Computed values

Calculations on a threefold-coordinated Si atom with one dangling bond and three Si neighbours, near the interface between HfSiO4 and Si(001) (0.6 Å into the Si from interface 1, the upper (001) face of Si against HfSiO4, total charge 0, reaction: Si-H + HCl → Si-Cl + H2) with DFT-HSE06 (remark: one path at one site in one model; not checked against measurements) yield an energy of the initial state relative to the neutral passivated site alone and HCl in the gas of 1.02 eV, an energy of the transition state relative to the neutral passivated site alone and HCl in the gas of 1.47 eV, an energy of the final state relative to the neutral passivated site alone and HCl in the gas of 0.27 eV and a reaction energy from separated reactants to separated products of 0.08 eV.